1. free-standing monolayer h-BN with a four-atom hole (one N and its three neighbours), in a periodic sheet of 68 atoms: HSE06-D3(BJ) on r2SCAN+rVV10 geometries calculated gap between the filled and empty levels at Γ 3.55 eV
2. one Br atom on free-standing monolayer h-BN with a six-atom pore (one ring) whose 6 edge atoms are each terminated by one H, where it lands: r2SCAN+rVV10 calculated HOMO–LUMO gap at the Γ point in a periodic sheet of 72 atoms 1.13 eV